ωB97X-D3(BJ) run on gaseous SiH2F2⁺, doublet, cation of: difluorosilane finished: minimum Si–H distance between central atom and ligand = 1.468 Å, longest centre–ligand distance r_max(Si–H) = 1.923 Å, distance from central Si to ligand F = 1.540 Å, F–Si–F valence angle = 117 degrees, minimum bond angle θ(F–Si–H) = 97 degrees, maximum F-Si-H angle = 120 degrees
ωB97X-D3(BJ) run on gaseous SiH3F⁺, doublet, in loosely held pieces, cation of: fluorosilane finished: shortest Si–H interatomic distance = 1.489 Å, r(Si-F) = 1.554 Å